Calculated properties

With r2SCAN, we obtain for rhombohedral LaMgAg₄Zn₂ (R3̄m) a mean Bader basin volume V_Bader of La of 23.9 Å^3, a mean Bader basin volume V_Bader of Mg of 6.0 Å^3, a mean Bader basin volume V_Bader of Ag of 23.8 Å^3 and a mean Bader basin volume V_Bader of Zn of 16.9 Å^3. Calculations on monoclinic K₂NpSnCl₈ (P2/m) with r²SCAN+U yield an atomic volume of 33.7 Å³ per atom. With r2SCAN, we obtain for Ta6O13 (C2/m) an absorption cross section per particle volume (C_abs/V) for a small sphere immersed in water, 400 to 700 nm of 22 μm²/μm³ and an absorption cross section per particle volume (C_abs/V) for a small sphere immersed in water, 700 to 1350 nm of 14 μm²/μm³. Calculations on tetragonal VNi₁₂Sn₃ (P4/mmm) with r2SCAN yield a R at λ = 450 nm of 57 %, a R at λ = 550 nm of 66 %, a R at λ = 633 nm of 67 % and a R at λ = 650 nm of 68 %. Calculations on CaLaY2 (R3m) with r2SCAN yield a hyperbolic bandwidth of 0.00 eV and a ⟨ε2^inter⟩ (800–2500 nm) of 38. With r2SCAN, we obtain for orthorhombic SrFeGa₄ (Pmma) a calculated energy band gap of 0.00 eV. With r²SCAN+rVV10, we obtain for triclinic C₂₀H₂₀N₄O₆S₂ (P1̄) an average partial charge on carbon by Bader partitioning of 0.13 e, an average partial charge on hydrogen by Bader partitioning of 0.22 e, an average partial charge on oxygen by Bader partitioning of -1.41 e, an average partial charge on nitrogen by Bader partitioning of -1.35 e and an average partial charge on sulfur by Bader partitioning of 3.39 e. Calculations on orthorhombic VW₂Mo₃ (Cmmm) with r2SCAN yield an absorption cross section per particle volume (C_abs/V) for a small sphere immersed in water, 400 to 700 nm of 9.9 μm²/μm³ and an absorption cross section per particle volume (C_abs/V) for a small sphere immersed in water, 700 to 1350 nm of 4.0 μm²/μm³.